First-principles data

Within r²SCAN+SOC, Pd₈Ga₂Bi (space group C2/m, No. 12) is found to have an electronic DOS in a window of about ±0.4 eV centered on the Fermi energy of 0.407 states/eV per atom.

Within DFT-r2SCAN, Mn₃FeCo₂Ni₆ (space group Pmm2, No. 25) (remark: doubtful: the cell isn't fully relaxed) is found to have an electronic DOS in a window of about ±0.4 eV centered on the Fermi energy of 0.588 states/eV per atom, a spin polarization around the Fermi energy of -49.39 % and a maximum site-projected spin moment of 3.629 Bohr magnetons.

Within EAM (force field), WTiCo₈Al₂ (space group P3m1, No. 156) is found to have an isotropic shear modulus μ (Hill approximation) of 54.14 GPa, a Young's modulus (Voigt–Reuss–Hill average) of 145.3 GPa, an elastic stiffness c11 of 245.0 GPa, an elastic stiffness c12 of 117.1 GPa, an elastic stiffness c13 of 104.8 GPa and an elastic stiffness c33 of 235.2 GPa.

Within MACE-MPA-0 (machine-learned potential), Zr₄ZnCdN (space group P1̄, No. 2) is found to have a compression modulus of 113 GPa.

Nb₂HfTaC₂N₂ (space group C2/m, No. 12) was studied in DFT-r2SCAN, where its cell volume per atom equals 11.2 Å3/atom.

V2Si (space group I4/mmm) was studied in DFT-PBEsol, where its lowest optical-branch frequency at the BZ center (negative for an imaginary mode) equals 301.6 1/cm.

Y₃ScO₆ (space group R3, No. 146) (ε_[0001] = -0.8%, uniaxial) was studied in r²SCAN+D3(BJ)-ATM, where its cell volume per atom equals 13.6 Å3/atom.

TiCu₅ (space group F4̄3m, No. 216) (ε_[110] = +1.5%, uniaxial) was studied in DFT (LDA), where its electronic DOS in a window of about ±0.2 eV centered on the Fermi energy equals 0.707 states/eV per atom.